r2SCAN+SOC predicts that an aluminum-on-silicon substitution (AlSi) (7-fold site) in Pd2AuSi4 (R-3m) (1 in 28) (remark: doubtful: it includes the strain energy of another functional's geometry) has a substitution energy of -0.82 eV. r2SCAN predicts that an iridium-on-platinum substitution (IrPt) in LaPtAuGa2 (Cmme) (1 in 6) has a substitution energy of 0.86 eV. r2SCAN gives a barium-on-strontium substitution (BaSr) in SrCa2ZnN (Pmmm) (1 in 6) a substitution energy of 0.38 eV. MACE-MPA-0 (machine-learned potential) gives a cobalt-on-platinum substitution (CoPt) (next to 4 Pt and 8 W) in WPt (Amm2) (1 in 18) a substitution energy of 0.59 eV.